Simulation summary

vdW-DF-cx gives SrNiAu$_{2}$ (space group R3m, No. 160) (remark: doubtful: the average over energy may be far from the value at the Fermi level itself, and can even change the other way) a DOS within ~0.4 eV of E$_{F}$ of 0.632 states/eV per atom.

DFT (r2SCAN) predicts that BaLiAgGa (space group P21/m) (2 + 2 superlattice) has a DOS within ~0.4 eV of E$_{F}$ of 0.549 states/eV per atom.

TPSS predicts that NbPd$_{4}$ (space group I4/m, No. 87) has a DOS within ~0.4 eV of E$_{F}$ of 0.782 states/eV per atom.

DFT-PBEsol gives MoWNi$_{6}$ (space group P4/mmm, No. 123) (m/n superlattice, m = 1, n = 1) a DOS within ~0.4 eV of E$_{F}$ of 1.532 states/eV per atom.

AM05 gives Cr$_{4}$Ga (space group I4/m, No. 87) a DOS within ~0.4 eV of E$_{F}$ of 0.689 states/eV per atom.

DFT-PBEsol gives TiAu5 (space group Cmmm) a DOS within ~0.4 eV of E$_{F}$ of 0.756 states/eV per atom, a spin polarisation of the electronic states near the Fermi level of 17.64 % and a largest local spin magnetic moment μ$_{spin}$ of 0.419 μ_B.

rMS-RPBEl predicts that Hf$_{2}$GaC (space group R$\bar{3}$m, No. 166) has a DOS within ~0.4 eV of E$_{F}$ of 0.290 states/eV per atom.

DFT (r2SCAN) predicts that Sc$_{2}$Ti$_{2}$GaGe (space group P4/nmm, No. 129) (m/n superlattice, m = 2, n = 2) has a DOS within ~0.4 eV of E$_{F}$ of 0.855 states/eV per atom.

DFT (LDA) gives Ti4GaCuZn6 (space group P2/m) (1 + 1 superlattice) a DOS within ~0.4 eV of E$_{F}$ of 0.930 states/eV per atom, a spin polarisation of the electronic states near the Fermi level of -10.60 % and a largest local spin magnetic moment μ$_{spin}$ of 0.650 μ_B.

HSE06+D3(BJ) gives TiSnSe$_{2}$S$_{2}$ (space group Cm, No. 8) (m/n superlattice, m = 1, n = 1) a DOS within ~0.4 eV of E$_{F}$ of 0.120 states/eV per atom.

optB88-vdW gives TiCoCu (space group Cmcm, No. 63) a DOS within ~0.4 eV of E$_{F}$ of 0.517 states/eV per atom.

DFT (r2SCAN) gives TiNbCu$_{4}$Al$_{2}$ (space group P4/mmm, No. 123) (m/n superlattice, m = 2, n = 2) a DOS within ~0.4 eV of E$_{F}$ of 0.499 states/eV per atom, a spin polarisation of the electronic states near the Fermi level of 3.85 % and a largest local spin magnetic moment μ$_{spin}$ of 0.732 μ_B.

v2-sregTM predicts that CuIrAl$_{10}$ (space group Pmmm, No. 47) (m/n superlattice, m = 2, n = 2) has a DOS within ~0.4 eV of E$_{F}$ of 0.342 states/eV per atom.

optPBE-vdW predicts that BaSrAu$_{2}$P$_{2}$ (space group I$\bar{4}$m2, No. 119) (m/n superlattice, m = 1, n = 1) has a DOS within ~0.4 eV of E$_{F}$ of 0.282 states/eV per atom.

DFT-PBEsol predicts that TiCo$_{2}$CuAl$_{2}$ (space group Amm2, No. 38) has a DOS within ~0.4 eV of E$_{F}$ of 0.558 states/eV per atom.

DFT (r2SCAN) gives Ru$_{2}$BC (space group P$\bar{6}$m2, No. 187) (m/n superlattice, m = 3, n = 3) a DOS within ~0.4 eV of E$_{F}$ of 0.352 states/eV per atom.

vdW-DF2 predicts that InCrFBr$_{2}$ (space group P4/mmm, No. 123) has a DOS within ~0.4 eV of E$_{F}$ of 0.170 states/eV per atom, a spin polarisation of the electronic states near the Fermi level of 99.87 % and a largest local spin magnetic moment μ$_{spin}$ of 3.809 μ_B.

hybrid DFT (HSE06) gives Pd$_{4}$Ag$_{2}$ZnHg (space group Pmma, No. 51) (m/n superlattice, m = 2, n = 2) a DOS within ~0.4 eV of E$_{F}$ of 0.207 states/eV per atom.

DFT-PBEsol gives Pd$_{6}$SeS (space group C2/m, No. 12) (m/n superlattice, m = 2, n = 2) a DOS within ~0.4 eV of E$_{F}$ of 0.574 states/eV per atom.

HISS predicts that BaPtSnGe2 (space group I4mm) has a DOS within ~0.4 eV of E$_{F}$ of 0.293 states/eV per atom.

WC gives Fe3Al (space group Fm-3m) a DOS within ~0.4 eV of E$_{F}$ of 1.067 states/eV per atom, a spin polarisation of the electronic states near the Fermi level of -17.77 % and a largest local spin magnetic moment μ$_{spin}$ of 2.302 μ_B. In experiments on it, the ordered moment is 1.46 μB (for Fe, Fe II site, average).

DFT-PBEsol gives Ta$_{5}$Nb$_{5}$Mn$_{2}$ (space group Pmmm, No. 47) (m/n superlattice, m = 1, n = 1) a DOS within ~0.4 eV of E$_{F}$ of 1.028 states/eV per atom.

DFT-PBEsol gives Ag$_{2}$AlInSe$_{4}$ (space group Pm, No. 6) (m/n superlattice, m = 1, n = 1) a DOS within ~0.4 eV of E$_{F}$ of 0.075 states/eV per atom.

DFT-PBEsol gives MgHfNbC (space group P2/c, No. 13) (m/n superlattice, m = 2, n = 2) a DOS within ~0.4 eV of E$_{F}$ of 0.589 states/eV per atom.